{"formula": "orthorhombic Sc6CrIr5", "sg": "Immm", "case": "at 3 GPa", "xc": "MVS", "calculated band gap [eV]": 0.00}
{"formula": "CuZnGaSe3", "sg": "Cc", "xc": "BEEF-vdW", "calculated band gap [eV]": 0.33}
{"formula": "MgScAlTe4", "sg": "I-4", "xc": "DFT-LDA", "calculated band gap [eV]": 1.22}
{"formula": "tetragonal MgInSnSb", "sg": "P4mm", "case": "+1.5% uniaxial strain along [001]", "xc": "HSE", "calculated band gap [eV]": 0.00}
{"formula": "monoclinic ordered SrCaMg0.5Cd0.5P2", "sg": "Cm", "case": "+2% uniaxial strain along [100], other dimensions held", "xc": "HSE", "calculated band gap [eV]": 1.88}
{"formula": "monoclinic Sr2GeTe4", "sg": "P21/m", "xc": "r2SCAN+SOC", "calculated band gap [eV]": 0.49}
{"formula": "hexagonal Sc4GaC2Bi", "sg": "P-6m2", "xc": "HSE", "calculated band gap [eV]": 0.00}
{"formula": "trigonal ordered In0.125Ga0.375Al0.5Se", "sg": "P3m1", "xc": "rev-vdW-DF2", "calculated band gap [eV]": 0.82}
{"formula": "Hf2TiWC4", "sg": "C2/m", "xc": "GGA-PBEsol", "calculated band gap [eV]": 0.00}
{"formula": "cubic LiZrPdTl", "sg": "P-43m", "xc": "r²SCAN", "calculated band gap [eV]": 0.00}
{"formula": "BaCa3O4", "sg": "Cmmm", "case": "at 6 GPa", "xc": "PBEsol+D3", "calculated band gap [eV]": 2.55}
{"formula": "γ-Si3N4", "sg": "Fd-3m", "case": "+1.6% uniaxial strain along [110], other dimensions held", "measured": "unstrained Si3N4 (c (cubic), Fd-3m): band gap = 4.8 eV", "xc": "r2SCAN0", "calculated band gap [eV]": 5.67}
{"formula": "rhombohedral HfSe2", "sg": "R-3m", "measured": "HfSe2 (1T): band gap = 1.1 eV (indirect)", "xc": "sX-LDA", "calculated band gap [eV]": 0.64}
{"formula": "trigonal Sr3In3Ge2NbO14", "sg": "P321", "xc": "r2SCAN0", "calculated band gap [eV]": 5.51}
{"formula": "orthorhombic Ni2CuAl", "sg": "Pmmn", "case": "on the lattice of Ni2CuSn", "xc": "GGA-PBEsol", "calculated band gap [eV]": 0.00}
{"formula": "trigonal Co3Pd2Fe3", "sg": "P3m1", "xc": "HSE", "calculated band gap [eV]": 0.00}
{"formula": "CsCl-type RuGa", "xc": "TM", "calculated band gap [eV]": 0.00}
{"formula": "cubic perovskite BaFeO3", "case": "+2.4% uniaxial strain along [001]", "xc": "TPSS", "calculated band gap [eV]": 0.00}
{"formula": "C3H6CrN2O6", "sg": "P21/m", "xc": "HSE", "calculated band gap [eV]": 2.85}
{"formula": "tetragonal CS2", "sg": "P42/mnm", "xc": "HSE06+D3", "calculated band gap [eV]": 4.06}
{"formula": "triclinic Zn3SnHg2S6", "sg": "P1", "xc": "DFT-LDA", "calculated band gap [eV]": 0.70}
{"formula": "trigonal AgCu8", "sg": "P-31m", "case": "+1% uniaxial strain along [1-100]", "xc": "r²SCAN", "calculated band gap [eV]": 0.00}
{"formula": "orthorhombic NiAgCuAl", "sg": "Pmmm", "xc": "GGA-PBEsol", "calculated band gap [eV]": 0.00}
{"formula": "trigonal Al3PAs2", "sg": "P-3m1", "xc": "HSE", "calculated band gap [eV]": 0.00}